DFT results

We ran r²SCAN on the (100) face of CaFe₄Al₈ (I4/mmm) and found that its surface energy is 1.53 J/m².
We ran r²SCAN on the (103) face of La₃Al₂ (Imm2) and found that its surface energy is 0.96 J/m².
When the (130) face of beta-tungsten monoboride is calculated with r2SCAN+rVV10, the surface energy is 2.94 J/m².
When the (10-11) surface of Cs4Tl2O (R-3m) is calculated with r²SCAN (remark: perhaps lowered by a distortion), the surface energy is 0.18 J/m².
We ran r²SCAN on the (012) surface of Pd2Zn (Pnma) and found that its surface energy is 1.59 J/m².
When the (102) face of arsenopyrite-type iridium dinitride is calculated with r²SCAN, the surface energy is 2.14 J/m².
We ran r²SCAN on the (101) face of ZrMnSi₂ (Immm) and found that its surface energy is 1.96 J/m².
When the (110) face of ordered GaSb₀.₅As₀.₅ (I-42d) is calculated with r2SCAN+rVV10, the surface energy is 0.75 J/m².